Calculated properties

Q: What does GGA-PBE give for a neutral tungsten-on-titanium antisite in TiW2 (Cmmm, no. 65) (36-atom cell) (remark: doubtful: the result may have an error that comes from the set-up or the analysis)?
A: The mean outward shift of the defect site's first shell of neighbours is -0.003 Å.

Q: What does GGA-PBEsol give for a neutral P-on-Al antisite (next to 1 As and 3 P) in In2Al2PAs3 (R3m) (32-atom cell, from the pure elements)?
A: The defect formation energy is 2.4 eV.

Task: estimate the GGA-PBEsol result for a neutral Te vacancy (next to 2 Bi and 1 Sb) in a sheet of Bi2Sb2SeTe5 (20-atom cell) (remark: doubtful).
Answer: ionization energy 4.8 eV

Task: estimate the GGA-PBE result for ordered NiGe0.5Si0.5(0 1 0) (P2_1/m, no. 11) (5.1 Å film).
Answer: mean distance to the nearest neighbour 2.282 Å, distance between the film's outermost nuclei 3.434 Å and shortest distance between two atoms 2.253 Å